Crystal	System	Method	Remark	Lowest segregation energy, referenced to a substitutional site in bulk Mo (negative values favour segregation) [eV]
Ir-doped Σ3 (112)[11̄0] symmetric tilt grain boundary in bcc Mo	solute coverage of one atom per 0.73 nm²	DFT (PBEsol)	the same calculation in r2SCAN missed its lab check	-0.56